Compound; Symmetry; Case; Method; Result; experiment
PtCuAl2; P-3m1, no. 164; -; GGA-PBE; softest optical mode frequency at q = 0 (negative if unstable) 123.4 cm-1; -
Sr2TiSnO6; Fm-3m, no. 225; -; rigid-ion Morse (force field); softest optical mode frequency at q = 0 (negative if unstable) 26.46 cm-1; -
ordered Ga0.5Al0.5P; P-4m2, no. 115; -; GGA-PBEsol; softest optical mode frequency at q = 0 (negative if unstable) 117.0 cm-1; -
ordered Si0.5Ge0.5; I-4m2, no. 119; -; GGA-PBEsol; softest optical mode frequency at q = 0 (negative if unstable) 85.61 cm-1; -
ThGa2; P6/mmm, no. 191; (0001) plane strained biaxially by -1.5%; r²SCAN; softest optical mode frequency at q = 0 (negative if unstable) 26.78 cm-1; -
ScZnAlO4; R3m; -1% biaxial strain in the (0001) plane; GGA-PBEsol; softest optical mode frequency at q = 0 (negative if unstable) 105.7 cm-1; -
GaIn2NAs2; I-4m2, no. 119; -; GGA-PBE; softest optical mode frequency at q = 0 (negative if unstable) 51.70 cm-1; -
AlB3N3P; Pmm2, no. 25; -; MACE-MPA-0+D3(BJ) (machine-learned potential); softest optical mode frequency at q = 0 (negative if unstable) -232.8 cm-1; -
Ga2S2Te; I41md, no. 109; (001) plane strained biaxially by +3.6%; GGA-PBEsol; "softest optical mode frequency at q = 0 (negative if unstable) 40.97 cm-1; average ε_∞ 6.577; direction-averaged n(0) 2.564; Δn (n_e − n_o) -0.136"; -
ordered Sn0.25Si0.75C; P-43m, no. 215; uniaxial strain ε = +0.8% along [111]; LDA; "softest optical mode frequency at q = 0 (negative if unstable) 221.5 cm-1; average ε_∞ 7.859; direction-averaged n(0) 2.803"; -
α-B; R-3m, no. 166; uniaxial strain ε = +3% along [1-100]; GGA-PBEsol; "softest optical mode frequency at q = 0 (negative if unstable) 486.3 cm-1; average ε_∞ 9.525; direction-averaged n(0) 3.086"; "unstrained B (beta-rhombohedral, R-3m): electronic permittivity = 8.4 (polycrystal, short-wavelength side of the 21 um absorption band); unstrained B (phase not stated): refractive index = 3.2 (at 1000 nm)"
PtAu; P4/mmm, no. 123; (110) plane strained biaxially by -1%; GGA-PBE; softest optical mode frequency at q = 0 (negative if unstable) 96.15 cm-1; -
ordered Ba0.5Ca0.5SnO3; P4/mmm, no. 123; -; r²SCAN; softest optical mode frequency at q = 0 (negative if unstable) -113.5 cm-1; -
Co2P; Fm-3m, no. 225; (001) plane strained biaxially by +1.5%; PET-OMat-S (machine-learned potential); softest optical mode frequency at q = 0 (negative if unstable) 270.2 cm-1; -
SnSi5C6; P3m1, no. 156; at a pressure of 1.5 GPa; GFN1-xTB (tight binding); softest optical mode frequency at q = 0 (negative if unstable) 79.93 cm-1; -
ordered W0.5Mo0.5S2; P-6m2, no. 187; uniaxial strain ε = +2% along [1-100]; PBE+D3(BJ); "softest optical mode frequency at q = 0 (negative if unstable) 33.01 cm-1; average ε_∞ 12.29; direction-averaged n(0) 3.506"; -
CuSe; P4/nmm, no. 129; (001) plane strained biaxially by +0.8%; PBE+D3(BJ); softest optical mode frequency at q = 0 (negative if unstable) 108.5 cm-1; -
ordered In0.25Ga0.25Al0.5N; P3m1, no. 156; -; LDA; softest optical mode frequency at q = 0 (negative if unstable) 84.38 cm-1; -
ordered Al1.5Ga0.5NAs; Fmm2, no. 42; -; PET-OMAD-S (machine-learned potential); softest optical mode frequency at q = 0 (negative if unstable) 117.8 cm-1; -
ZrMo2Cr; P2/m, no. 10; -; GGA-PBE; softest optical mode frequency at q = 0 (negative if unstable) 154.4 cm-1; -
LaTaO4; P-4m2; on the lattice of YTaO4; GGA-PBE; softest optical mode frequency at q = 0 (negative if unstable) -183.2 cm-1; -
CsN2; I4/mmm, no. 139; -; r²SCAN; softest optical mode frequency at q = 0 (negative if unstable) 155.9 cm-1; -
Mg2Re2O7; Fd-3m; -; PET-OMat-S (machine-learned potential); softest optical mode frequency at q = 0 (negative if unstable) -242.0 cm-1; -
In2O; Pn-3m, no. 224; -; GGA-PBEsol; softest optical mode frequency at q = 0 (negative if unstable) -92.93 cm-1; -
ordered In1.5Ga1.5N2As; P3m1, no. 156; -; PET-OMAD-S (machine-learned potential); softest optical mode frequency at q = 0 (negative if unstable) 40.47 cm-1; -
InBAsSb; Pmm2, no. 25; -; GGA-PBE; softest optical mode frequency at q = 0 (negative if unstable) 37.14 cm-1; -
Cu2NiSn; Pmmn, no. 59; -; SevenNet-0 (machine-learned potential); softest optical mode frequency at q = 0 (negative if unstable) 73.22 cm-1; -
Ag3Pd3GaSb; R3m, no. 160; -; PET-OMat-S (machine-learned potential); softest optical mode frequency at q = 0 (negative if unstable) 32.56 cm-1; -
Ga3AlN4; P-43m; +1.6% biaxial strain in the (001) plane; vdW-DF; softest optical mode frequency at q = 0 (negative if unstable) 174.4 cm-1; -
wurtzite LiF; -; (11-20) plane strained biaxially by +1%; GGA-PBEsol; "softest optical mode frequency at q = 0 (negative if unstable) 139.9 cm-1; average ε_∞ 1.901"; unstrained LiF (rock salt, Fm-3m): electronic permittivity = 1.92
In2PAs; P-4m2; +0.8% biaxial strain in the (110) plane; GFN1-xTB (tight binding); softest optical mode frequency at q = 0 (negative if unstable) 34.80 cm-1; -
CuBiBr2I2; P2/m, no. 10; -; PET-OMAD-S+D3(BJ) (machine-learned potential); softest optical mode frequency at q = 0 (negative if unstable) -58.70 cm-1; -